DFT results

Be2SnGeP4 (I-4) / ensemble Monte Carlo (on r2SCAN's valleys corrected by HSE06) (remark: with couplings borrowed from higher states) / electron drift velocity reduction from E_peak to 2E_peak: 9 % / maximum of the electron velocity–field curve: 1.06 10⁷ cm/s / E-field to attain 90% of max. electron velocity: 48 kV/cm / μe along the field (Monte Carlo): 490 cm²/(V s) / ensemble-averaged electron energy at a field strength of 100 kV/cm: 0.169 eV / mean electron velocity over the first 50 nm of travel (E = 100 kV/cm): 1.17 10⁷ cm/s